Computed values

Y3CF3 (space group R-3) was studied in r2SCAN meta-GGA, where its principal component of the electric field gradient at the yttrium site equals 9.49 ×10²¹ V/m², its (V$_{xx}$ − V$_{yy}$)/V$_{zz}$ at the Y site equals 0.34, its principal component of the electric field gradient at the carbon site equals -0.01 ×10²¹ V/m², its principal component of the electric field gradient at the fluorine site equals -1.06 ×10²¹ V/m² and its (V$_{xx}$ − V$_{yy}$)/V$_{zz}$ at the F site equals 0.47.
La4Pt2O (space group I4/mmm) was studied in r2SCAN meta-GGA, where its average volume per atom equals 25.9 Å³ per atom.